First-principles data

formula & case & method & remark & result \\
\hline
(101)-oriented alpha-cristobalite SiO2 with 4.9 Q3 Si-OH surface sites per nm² & band of the antisymmetric C-H stretch of CH3 bonded to N (the higher in wavenumber of 2 such; one mode per cell) at the reacting site after the step O-Hf(C5H5)(NMe2)2* → O-HfH(C5H5)(NMe2)* + MeN=CH2 (earlier: HfCp(NMe2)3 binds at O-H and loses NMe2 as HNMe2), in-plane cell area of 1.6 nm² & r2SCAN+rVV10 & the product may have lower forms & mean length of the stretching bonds 1.091 Å; Cartesian force constant between the bond's two atoms (along the bond) 30.1 eV/Å² \\
H-terminated Si(100)-(2×1) (one H per dimer atom) & band of the C-H stretch of CH2 bonded to two C (mixed with the antisymmetric C-H stretch of CH2 bonded to C and Si; one mode per cell) at the reacting site after the step Si-H* + Si(nPr)Cl3 → Si-Si(nPr)Cl2* + HCl, in-plane cell area of 1.2 nm² & r2SCAN+rVV10 & the product may have lower forms & mean length of the stretching bonds 1.096 Å; Cartesian force constant between the bond's two atoms (along the bond) 29.0 eV/Å²; share of the named motion in the band 48 % \\